## Pd3AuP8 (R-3, rhombohedral)
PBEsol results
enthalpy of formation: -0.38 eV atom⁻¹

## TiCo8 (I4/mmm, tetragonal)
r2SCAN results
remark: doubtful: it includes the strain energy of another functional's geometry
enthalpy of formation: -0.06 eV atom⁻¹

## LaGe3 (R-3m, rhombohedral)
r2SCAN results
enthalpy of formation: -0.48 eV atom⁻¹

## CdHg3SeS3 (R3m)
PBEsol+D3(BJ) results
remark: doubtful: it includes the strain energy of another functional's geometry
enthalpy of formation: -0.36 eV atom⁻¹

## Sn2GeTe4 (C2/m, monoclinic)
AM05 results
remark: doubtful: it includes the strain energy of another functional's geometry
enthalpy of formation: -0.15 eV atom⁻¹

## La4BiSb2Te (P-1, triclinic)
PBEsol results
enthalpy of formation: -1.32 eV atom⁻¹

## YSc3In2N6 (C2, monoclinic)
r2SCAN results
enthalpy of formation: -1.36 eV atom⁻¹

## Ca3Mg4Sc (P4/mmm, tetragonal)
PBEsol results
enthalpy of formation: -0.06 eV atom⁻¹

## ZrSnO4 (Pmma, orthorhombic)
MACE-MPA-0 (machine-learned potential) results
enthalpy of formation: -2.64 eV atom⁻¹

## Ni2HfSi (Pmma, orthorhombic)
PBEsol results
enthalpy of formation: -0.64 eV atom⁻¹

## Zn2SnSiAs4 (I-42m, tetragonal)
r2SCAN results
enthalpy of formation: -0.26 eV atom⁻¹

## Sc2MnRh3 (Cmmm, orthorhombic)
MACE-MPA-0 (machine-learned potential) results
enthalpy of formation: -0.79 eV atom⁻¹

## Y3Pt2AuZn3 (P-62m, hexagonal)
OFR2 results
remark: doubtful: it includes the strain energy of another functional's geometry
enthalpy of formation: -0.90 eV atom⁻¹

## SrRu2GeP (I4mm)
BEEF-vdW results
enthalpy of formation: -0.70 eV atom⁻¹

## LaNbSi3 (P63/mmc, hexagonal)
SG4 results
remark: doubtful: it includes the strain energy of another functional's geometry
enthalpy of formation: -0.76 eV atom⁻¹

## HfZrS4 (C2/c, monoclinic)
r2SCAN+D3(BJ) results
enthalpy of formation: -1.89 eV atom⁻¹